Computed values

r²SCAN gives platinum bismuth selenide (PtBiSe) (Pmn2_1) (+0.75% shear strain between [001] and [100]) a mean distance to the nearest neighbour of 2.644 Å, a shortest distance from Pt to its first shell of neighbours of 2.594 Å and a longest distance from Pt to its first shell of neighbours of 2.748 Å. GGA-PBEsol predicts that the Ir-Rh-Ni-Al compound IrRhNi2Al4 (R-3m) has a density of states within about 0.2 eV of the Fermi level of 0.564 states/eV per atom, a shear modulus (Hill average) of 37.78 GPa, a Young's modulus (Hill average) of 106.5 GPa, an elastic constant C11 of 313.8 GPa, an elastic constant C12 of 157.0 GPa and an elastic constant C13 of 119.9 GPa. MS0 predicts that YPdGeSi (Cmcm) (+1.5% biaxial strain in the (010) plane, other dimensions held) has a density of states within about 0.2 eV of the Fermi level of 0.293 states/eV per atom. SG4 gives the Al-Ir-Li compound AlIrLi2 (I4/mmm) (remark: doubtful) a density of states within about 0.2 eV of the Fermi level of 0.440 states/eV per atom and a mean Fermi velocity of 6.061 10⁵ m/s. PBEsol0 gives C8H10N14O4 (P-1) (-2% biaxial strain in the (001) plane) a theoretical band gap of 3.79 eV. r²SCAN gives AuSbTe2 (Amm2) a formation energy of -0.05 eV/atom. r²SCAN predicts that SrCa3S4 (Cmmm) has a hole mass (harmonic mean over directions) of 0.533 m_e. LDA+U gives CdSnSSe (P6_3mc) a theoretical smallest direct gap of 0.578 eV. r²SCAN predicts that ordered In0.8Ga0.2Sb0.8As0.2 (I-4m2) has a volume of 32.6 Å³/atom. HSEsol predicts that the Ti-Co-Cu compound Ti3Co2Cu (P4/mmm) has a density of states within about 0.2 eV of the Fermi level of 0.843 states/eV per atom, an elastic constant C11 of 93.44 GPa, an elastic constant C12 of 302.7 GPa, an elastic constant C13 of 173.2 GPa, an elastic constant C33 of 231.1 GPa and an elastic constant C44 of 54.73 GPa. r²SCAN gives niobium tungsten telluride (NbW2Te6) (Cm) a density of states within about 0.2 eV of the Fermi level of 0.455 states/eV per atom. PET-OMat-S (machine-learned potential) gives Li2HgSiS3Se (P1) an energy relative to the Cm order with 67% unlike pairs of 2.456 meV/atom. MACE-MPA-0 (machine-learned potential) predicts that Na5CuN2 (I4/mmm) (+0.5% uniaxial strain along [001]) has a volume of 23.6 Å³/atom. HSE gives strontium tin fluoride (Sr2SnF8) (C2/m) (remark: doubtful: it includes the strain energy of another functional's geometry) a formation energy of -3.43 eV/atom. DFT-LDA gives ZrSeTe (I2_12_12_1) (remark: doubtful: it includes the strain energy of another functional's geometry) a formation energy of -0.63 eV/atom. HSE gives cesium iridium sulfide (Cs4IrS4) (C2/m) (remark: not the ground state) a theoretical band gap of 0.91 eV. HSE12 gives Sn4AtI7 (Cm) a theoretical band gap of 2.42 eV. r²SCAN predicts that Na4K2I5Cl (C2/m) (+3.6% shear strain between [010] and [001]) has an electron effective mass of 0.33 m_e. DFT-LDA gives titanium zirconium molybdenum sulfide (Ti2ZrMoS8) (P2/m) a density of states within about 0.4 eV of the Fermi level of 0.453 states/eV per atom and a largest spin moment on one atom of 0.000 μB. r²SCAN gives nickel germanide (NiGe4) (P3_121) (+1% biaxial strain in the (0001) plane) a volume of 16.9 Å³/atom. r²SCAN gives palladium silver selenide (Pd5Ag2Se) (I4mm) (on the lattice of Pd5Ag2Te) an elastic constant C33 of 156.1 GPa, an elastic constant C44 of 25.99 GPa and a Poisson's ratio (Hill average) of 0.409. DFT-LDA predicts that BaGe3Te4 (Pm) (+1.5% biaxial strain in the (100) plane, other dimensions held) has a hole mass (harmonic mean over directions) of 0.760 m_e. HSE gives cesium rubidium lithium antimonide (CsRbLiSb) (P2_1/m) a theoretical band gap of 1.58 eV. r2SCAN+D4 gives Cd3Be5S4Se4 (P3m1) an electron effective mass of 0.30 m_e. DD-PBE0 predicts that zinc oxide (ZnO2) (Pa-3) (+1% uniaxial strain along [110]) has an onset of strong absorption (10 per μm) of 5.311 eV, a reflectance at 589 nm of 8.396 %, a refractive index at 589 nm of 1.816, an extinction coefficient at 589 nm of 0.000, a refractive index at 193 nm of 1.996 and an extinction coefficient at 193 nm of 0.272. r2SCAN+rVV10 predicts that Cr4AlN3 (P63/mmc) has a magnetic moment of 1.30 μB/atom. GGA-PBEsol gives TaPtCoZn (F-43m) (remark: not the ground state) a magnetic moment of 0.38 μB/atom. DFT-LDA predicts that RbKLiP (P21/m) has an electron effective mass of 0.17 m_e. r²SCAN predicts that Mn2Hf3Si4 (C2/m) (+2.25% biaxial strain in the (001) plane) (remark: doubtful) has an energy relative to the unstrained cell of 16.25 meV/atom. r²SCAN gives calcium palladium oxide (CaPdO3) (P6_3mc) a hole mass (harmonic mean over directions) of 2.061 m_e. WC predicts that terbium indium sulfide (TbInS2) (R-3m) has a density of states within about 0.2 eV of the Fermi level of 2.036 states/eV per atom, a mean Fermi velocity of 0.382 10⁵ m/s, a spin polarisation near the Fermi level of -98.57 % and a largest spin moment on one atom of 5.882 μB. r²SCAN gives silver copper aluminum sulfide (AgCuAl2S4) (I-42m) (+1.5% biaxial strain in the (001) plane) a theoretical smallest direct gap of 1.722 eV.